clean Al(111) surface after addition of 14.5 O/nm², recoil ejection of Al from the surface, kick along the outward normal to the Al atom, which has 9 Al-Al and 3 Al-O bonds to the surface and lies 0.72 Å below the highest atom, 0.83 nm² cell at 0 K, one trajectory after a recoil of 10.19 eV | r²SCAN molecular dynamics | greatest force pulling the Al back: 4.08 eV/Å | rise of the Al at the greatest force: 2.15 Å | angle of its flight from the normal (as the Al comes clear): 2 degrees | kinetic energy of its lateral motion (as the Al comes clear): 0.00 eV | kinetic energy of the slab (as the Al comes clear): 1.94 eV | largest displacement in the slab (as the Al comes clear): 0.96 Å